Calculated properties

Co1 Mn2 O4 S2 (No. 8), uniaxial strain ε = -1.6% along [010]
functional: rVV10
density of states within about 0.2 eV of the Fermi level: 0.406 states/eV per atom
spin polarisation near the Fermi level: 77.57 %
largest spin moment on one atom: 2.573 μB
energy relative to the unstrained cell: 0.793 meV/atom
uniaxial stress, positive in tension: -1.804 GPa

Ca1 Mg4 O8 Sr3 (No. 6)
functional: PBEsol
formation energy: -2.8 eV per atom